B2GP-PLYP-D3(BJ)//ωB97X-D3(BJ) predicts that gaseous SiClBr2 (name: dibromochlorosilyl radical) has a first adiabatic ionization energy of 7.65 eV.
optB88-vdW//rev-vdW-DF2 predicts that CHCCHCCH* → CHCCH* + CHC* on Mo(321) (remark: not checked against measurements) has a ΔEr (each adsorbed species calculated separately) of -0.52 eV.
HSE06//r2SCAN+rVV10 gives the reaction O(surface) + F2(g) → 2 F(surface) + 1/2 O2(g) on initially bare rutile TiO2(110), after replacing 3.5 O per nm² by 2 F each (1.15 nm² cell) (remark: not checked against measurements; sensitive to the slab's thickness) a mean reaction energy between zero coverage and this coverage of -4.68 eV.
r2SCAN+rVV10 predicts that one W atom on free-standing monolayer 1T-PtSe2 with one Se vacancy in the upper face (remark: this method missed its lab check; a lower state that displaces an atom of the sheet isn't counted) has an E_sheet + E_free atom − E_sheet+atom at the most stable site of 5.86 eV and a most favourable site energy per W atom relative to bulk W of 2.50 eV.
r2SCAN+rVV10 predicts that one Y atom on free-standing graphene with a trivacancy (where it lands, in a periodic sheet of 69 atoms) has a work function on the side with the atom of 3.71 eV.
r2SCAN ΔSCF on r2SCAN+rVV10 geometries predicts that a Br atom (bonded to Ru of the surface) of reacted Br2 (split into 2 × Br (on Ru)) on Ru(0001) with 1 ML of H in fcc sites (adsorption density 0.99 nm⁻²) (remark: other products may be lower) has an EB(Br 3d5/2) (EF = 0, calibrated to one experimental line) of 67.01 eV.
detailed balance with unit sticking on rev-vdW-DF2 gives cyclo[CH2CH2CH2CH2CH2] adsorbed on Mo/N-terminated β-Mo2N(001) (remark: this method missed its lab check on binding energies) a common logarithm of the desorption rate coefficient k_des in s⁻¹ at 200 °C of 9.6, a common logarithm of the desorption rate coefficient k_des in s⁻¹ at 300 °C of 10.7 and a common logarithm of the desorption rate coefficient k_des in s⁻¹ at 400 °C of 11.4.
r2SCAN+rVV10 predicts that pseudomorphic Ni on Cu(111) (remark: this method missed its lab check on wetting) has a layer 1 addition energy per atom, relative to the equilibrium bulk metal (negative: wets) of 0.29 eV, a formation energy per atom of monolayer 2 relative to the unstrained bulk metal of -0.01 eV, a formation energy per atom of monolayer 3 relative to the unstrained bulk metal of 0.02 eV, a Δγ = (EML/sub − E_sub − N E_bulk)/A of 0.85 J/m2, a per-atom atomization energy of the first adsorbed monolayer, to free atoms and the bare substrate of 4.56 eV and a burial energy per atom of the first monolayer, below the substrate's top layer of -0.18 eV.
DD-PBE0 on HSE06 geometries gives the H–vacancy complex (Hᵢ–V_B) in hexagonal BN (measured host lattice constants, roughly C2v-symmetric defect with q = -1 and spin quantum number 1/2) an integrated spin density summed over all B sites of 0.02 electrons, an integrated spin density summed over all H sites of 0.02 electrons and an integrated spin density summed over all N sites of 0.96 electrons.
transition-state theory on r2SCAN+rVV10 predicts that the reaction Mo(C6H6)2 → C12H11Mo* + H* (by C-H scission, on the surface's metal atoms) at a full inhibitor layer of butanethiol (bound by BuSH → C4H9S* + ½ H2; 5.6 per nm²) on bare TiN(100) slab (10 Pa gas pressure, 1.78 nm² cell) (remark: not checked against measurements; a structure isn't fully relaxed; from a constrained structure, not a true saddle; its electronic state is in doubt; the final products' energy is unknown; the inhibitors move aside, over an unknown barrier; the reference layer relaxed to a lower form; with estimated vibrations) has a log10 of the net turnover frequency in s⁻¹ at 150 °C, neglecting competing reactions of -78.3, a log10 of the net turnover frequency in s⁻¹ at 250 °C, neglecting competing reactions of -63.3 and a log10 of the net turnover frequency in s⁻¹ at 350 °C, neglecting competing reactions of -53.1.
r2SCAN+rVV10 predicts that wurtzite-structure AlN containing 8.33 at.% beryllium and 8.33 at.% germanium relative to total cations (fully relaxed, single Al₄₀Be₄Ge₄N₄₈ SQS) has an effective coordination of N atoms of 4.0 and a mean bond length of nitrogen atoms of 1.878 Å.
rev-vdW-DF2 gives Cl transfer to the surface (SiH₂Cl₂* → SiH₂Cl* + Cl*) on the Si-terminated C54-TiSi₂(111) slab with a preadsorbed Si adlayer of 8.8 atoms nm⁻² (surface cell area 1.36 nm²) (remark: this method missed its lab check on clean surfaces' barriers) a barrier height from the adsorbed reactant to the transition state of 0.80 eV, a reverse barrier height, Eb,rev, from products at infinite separation on the surface of 1.22 eV and a transition-state energy referenced to the vapour-phase reactant of 0.44 eV.
rev-vdW-DF2 gives Hacac adsorbed on Al-terminated RuAl(100) (Hacac: acetylacetone (enol)) (remark: some starts fell apart, so it may be short-lived) a shortest O-Al distance (adsorbate O, surface Al) of 1.87 Å, a shortest C-Al distance (adsorbate C, surface Al) of 2.11 Å, a maximum C-C bond length within the adsorbate of 1.52 Å and a largest C-O bond length inside the adsorbate of 1.53 Å.
HSE06 gives a peroxide defect formed by hole self-trapping (charge state +2) in a-InGaZnO₄ (cooling rate 3 K/ps) (localized within a few Å of an O site at the valence band maximum, originally coordinated by one Ga (1.80 Å) and two Zn (1.91, 1.98 Å)) (remark: a learned potential made the glass; not checked against measurements, and a related check on crystals missed; a single hole may be bound too weakly; one site in one model) an effective electron–electron correlation energy U of -0.31 eV.
HSE06 ΔSCF predicts that an O atom (bonded to 1 Si at 1.56 Å and 1 Hf at 2.01 Å with an angle of 126°; 0.1 Å into the amorphous HfO2 from the SiO2/HfO2 interface nearest the channel's upper face) in a stack of HfO₂/SiO₂ bilayer on (001)-oriented Si₀.₇₅Ge₀.₂₅ epitaxially strained to the Si lattice (remark: atoms' shifts narrowly missed their lab check; one small model of the interface; the alloy is an ordered stand-in; includes this model's interface dipole) has an O 1s CLS (ref. mean BE inside a-SiO₂ on the upper channel surface) of -1.58 eV.
CCSD(T)//PBE0-D3(BJ) gives the gas-phase reaction Al(CH3CH(CH2)CH3)2(CH3) → AlH(CH3CH(CH2)CH3)(CH3) + CH3C(CH2)CH3 (remark: the same calculation in ωB97M-V missed its lab check) a ΔH_rxn at 298 K of 101.6 kJ/mol.
r2SCAN+rVV10 gives the reaction Ge-O + H2O → Ge-OH + H-O of one molecule with one Ge-O bond in amorphous GeO2 (at one 1.75 Å bond picked as typical, with the attacked Ge bonded to 4 O, and the leaving O to 2 Ge at an angle of 132° to the bond, with the molecule beside it, before it reacts) (remark: a learned potential made the glass; other bonds change too) a net charge on the attacked Ge by Bader partitioning of 2.50 e, a partial charge (Bader) on the leaving O of -1.26 e, a QTAIM charge of the molecule's O atom of -1.24 e and a Bader charge of the transferred hydrogen of 0.65 e.
r2SCAN+rVV10 gives CH2 adsorbed on Si(100)-(2×1), with one OH and one H on each dimer, and every OH on the same side of the row (coverage 0.85 per nm², intact) (remark: at best metastable, as a reacted form is lower in r2SCAN+rVV10; a bond of the surface opens) a net Bader charge of the adsorbate of -1.26 e, a vacuum energy level shift on adsorption of 0.10 eV and an absolute net spin population of the adsorbate from Hirshfeld analysis of 0.02 Bohr magnetons.
r2SCAN ΔSCF predicts that the H–F complex (Hᵢ–F_O) in C-type Y₂O₃ (charge 0, atom: F with 4 Y at 2.34 to 2.55 Å and 4 O at 2.87 to 2.93 Å, part of the defect) (remark: such values missed their lab check, which had only other elements) has a ΔEB(F 1s) relative to F_O (q = +1) of -0.49 eV, an initial-state contribution to the F 1s core-level shift relative to substitutional F on the O site in charge state +1 of -0.47 eV and a F 1s XPS shift due to final-state effects (referenced to fluorine substituting for oxygen in the +1 charge state) of -0.02 eV.
PBE0-D3(BJ)//ωB97X-D3(BJ) predicts that the gas-phase reaction MoF6 + Si(OH)(NH2)3 → Mo(OSi(NH2)3)F5 + HF (second reactant: a molecular model of a silanol on nitride; surface modeled: silicon nitride) (remark: not checked against measurements) has a ΔH‡(298 K) relative to separated reactants on the singlet surface of 34.5 kJ/mol.
r²SCAN gives a substitutional Na impurity at the Si site (Na_Si) in sinoite (Si₂ON₂) (remark: this charge state isn't settled) a shortest Na–O bond length, q = -3 of 2.00 Å and a magnitude of the Na displacement from its lattice site for defect charge -3 of 0.33 Å.
ωB97X-D3(BJ) predicts that gaseous Zr(CH2SiMe3)Cl3 (name: trichloro(trimethylsilylmethyl)zirconium) has a ZPVE of 3.844 eV.
optB88-vdW//rev-vdW-DF2 predicts that cyclo-CH₂CH₂CHCHCH₂CHCHCH adsorbed on Rh(111) (remark: the same calculation in rev-vdW-DF2 missed its lab check) has a formation energy relative to CH₄(g) and H₂(g) of 6.09 eV.
LDA predicts that r-SnO₂ (rutile phase) (stress-free, space group P42/mnm, the ideal rutile cell's axes a ≤ b, single domain at 0 K and fixed strain) (remark: the same calculation in r2SCAN+rVV10 missed its lab check) has a static dielectric constant along a of 12.9, a zero-frequency dielectric constant for E ∥ b of 12.9 and a static εr along c of 10.0.
B2GP-PLYP-D3(BJ)//ωB97X-D3(BJ) predicts that the gas-phase dissociative ionization e⁻ + Rh(EtCp)(cod) → Rh(cod)⁺ + EtCp + 2 e⁻ (cod: 1,5-cyclooctadiene) (remark: not checked against measurements) has an Eth (thermochemical, 0 K) of 10.30 eV.
r²SCAN gives an O atom (bonded to 1 Ga and 2 Zn; 3.34 Å from the defect) at an O vacancy holding two H (charge +2; as one H on metal and a hydroxyl; the missing O was bonded to 2 In and 2 Zn; nearest metals Zn at 1.8 Å, In at 2.1 Å, In at 2.4 Å, Zn at 3.0 Å and Ga at 3.4 Å) in amorphous In-Ga-Zn oxide (In:Ga:Zn = 1:1:2) (remark: not checked against measurements; a learned potential made the glass; without the cell's charged background, about 0.2 eV higher per unit of positive charge; with the core hole its sign may differ) an initial-state ΔBE(O 1s) vs. the O mean in the defect-free film of -0.09 eV and an initial-state ΔBE(O 1s) vs. the same atom without the defect of 0.20 eV.
a collision-limit estimate on CCSD(T)//PBE0-D3(BJ) gives the gas-phase reaction [GaMe2(vinyl)]2 → 2 GaMe2(vinyl) (remark: not checked against measurements) a log10 k∞ (s⁻¹), upper bound, 200 °C of 12.9.
scalar-relativistic Hartree-Fock gives a neutral Ne atom interacting with a neutral Pd atom in vacuum (lowest-energy spin-unrestricted solution found) (remark: unlike r2SCAN's) a difference between the numbers of majority- and minority-spin electrons at 0.2 Å of 4, a difference between the numbers of majority- and minority-spin electrons at 0.25 Å of 2, a difference between the numbers of majority- and minority-spin electrons at 0.3 Å of 2, a difference between the numbers of majority- and minority-spin electrons at 2 Å of 2, a difference between the numbers of majority- and minority-spin electrons at 2.2 Å of 2 and a difference between the numbers of majority- and minority-spin electrons at 2.4 Å of 2.
HSE06 on r2SCAN geometries gives a Ga atom (bonded to 4 O at 1.81 to 1.94 Å) in In-Ga-Zn oxide (amorphous, 1:4:1 metal atomic ratio) (pristine, quenched model 2) (remark: such values missed their lab check; a learned potential made the glass) a nuclear quadrupole coupling constant C_Q of ⁷¹Ga of -28.4 MHz.
TASK on r2SCAN+rVV10 geometries predicts that a ferroelectric Pca2_1 Hf₀.₅Zr₀.₅O₂(001) film sandwiched between Mo(110) electrodes under short-circuit conditions (8 cation planes thick, ordered alloy, bcc Mo strained to fit the film, abrupt single-domain model, polarization counted from cubic fluorite, with 1 O added for each outermost cation at its top interface, polarized away from the top interface) (remark: the same calculation in HSE06 missed its lab check) has an electron barrier height for polarization directed away from the interface of 2.36 eV, an electron barrier height for polarization directed toward the interface of 1.70 eV, a p-type Schottky barrier with polarisation pointing away from the interface of 2.96 eV and a hole Schottky barrier height with polarization pointing toward the interface of 3.62 eV.
HSE06 on r2SCAN+rVV10 geometries gives c-CeO₂(111) (fluorite, Fm-3m, free-standing slab, 2 cation layers) (bare surfaces) (remark: not checked against measurements; the k-mesh can miss a band edge) an electron affinity measured from the bulk EC to the mean of the two surface vacuum levels of 3.81 eV.
r²SCAN predicts that F on O's site next to a vacancy of Si in α-quartz SiO2 (P3221) (in its lowest form at each charge) (remark: not checked against measurements) has a transition level ε(1+/0) measured from the VBM of 1.79 eV, a ∂(ε(+1/0) − E_VBM)/∂P of 28 meV/GPa and a pressure coefficient of the depth of the (+1/0) charge transition level below the conduction band edge of 65 meV/GPa.